Computed values

Within r2SCAN+rVV10, the band of the Si-O stretch of OH bonded to Si (mixed with the motion of the slab's own bonds; bend of OH bonded to Si; the higher in wavenumber of 2 such; 6 modes per cell) at the reacting site after the step O-H* + MoOCl4 → O-MoOCl3* + HCl on (101) surface of α-cristobalite SiO2 with 4.9 Q³ silanols/nm² (1.6 nm² cell) (remark: the product may have lower forms) is found to have a d_avg of the bonds involved in the stretching mode of 1.622 Å, a Cartesian force constant of the bonded pair projected onto the bond axis of 27.8 eV/Å² and a contrib. of named motion to band of 56 %.
A free-standing 0.73 nm thick (001) film of ZrSi2 (space group Cmcm) (4 atomic layers, 300 K, current along [100]) was studied in PBEsol + non-self-consistent spin-orbit coupling on rescaled r2SCAN geometries (remark: not checked against measurements), where its G_ball/W (ΔE_F = -0.2 eV) equals 4.86 G₀/nm, its G_ball/W (ΔE_F = -0.1 eV) equals 4.46 G₀/nm, its G_ball/W (ΔE_F = +0.1 eV) equals 3.77 G₀/nm and its G_ball/W (ΔE_F = +0.2 eV) equals 3.80 G₀/nm.
Within DFT (r2SCAN), an In atom (bonded to 6 O; 3.79 Å from the defect) at an O vacancy holding one H (charge -1; as H on metal; the missing O was bonded to 2 In and 1 Ga; nearest metals In at 1.6 Å, In at 2.1 Å, Ga at 2.4 Å, Zn at 3.6 Å and In at 3.9 Å) in amorphous In-Ga-Zn oxide (In:Ga:Zn = 10:1:1) (remark: not checked against measurements; a learned potential made the glass; it may ionize in a larger cell; metals trap two of the electrons, and in HSE06 such forms are almost never as stable as charge +1; without the cell's charged background, about 0.2 eV higher per unit of positive charge; with the core hole its sign may differ) is found to have an initial-state ΔBE(In 1s) vs. the In mean in the defect-free film of -0.32 eV and an initial-state In 1s core-level shift (CLS) from the same atom's binding energy in the pristine structure of 0.00 eV.
Within DD-r2SCAN, the point defect C_{O} in alpha-alumina (net spin 0 μB at charge +4 and 1 μB at charge +3) (remark: it has rearranged away from the named sites; the same atoms are lower as another defect; an unsure charge correction; such values missed their lab check) is found to have a PL FWHM (0 K, electron capture, initial charge +4) of 0.89 eV.